At the HSE06+D3(BJ) level, ZrHfS3Te in Cm, no. 8 shows a bulk modulus of 40 GPa.

At the DD-r2SCANH level, Mg3NAs in Pm-3m, no. 221 (lattice fixed to that of Mg3NSb) shows a calculated smallest direct gap of 1.858 eV.

According to DFT (LDA), HgCd3S2Te2 in P3m1, no. 156 (under an applied pressure of 6 GPa) (remark: without LO-TO splitting) has a top optical phonon of 315 cm⁻¹.

According to MACE-MPA-0 (machine-learned potential), Pd6Ge2S in P-62m, no. 189 (remark: doubtful: it relaxed to a cell whose proportions differ from the given one's by over 8%) has a volume of 15.4 Å³ per atom.

At the DFT-HSE06 level, ordered NbW0.5Mo0.5 in P4mm, no. 99 shows a volume of 16.6 Å³ per atom.

According to DFT-r2SCAN, Ga3BP3Bi in Amm2, no. 38 (remark: doubtful) has a mean electronic relative permittivity of 12.14 and a long-wavelength refractive index (mean over directions) of 3.485.

According to DFT-r2SCAN, AlB5P5As in Pm, no. 6 (remark: without LO-TO splitting) has a top optical phonon of 764 cm⁻¹.

According to SevenNet-l3i5 (machine-learned potential), Cu2TiSi in P4/mmm, no. 123 has a shear modulus (Hill average) of 43.65 GPa, a Young's modulus (Hill average) of 117.1 GPa, an elastic constant C11 of 181.3 GPa, an elastic constant C12 of 124.1 GPa, an elastic constant C13 of 97.22 GPa and an elastic constant C33 of 133.7 GPa.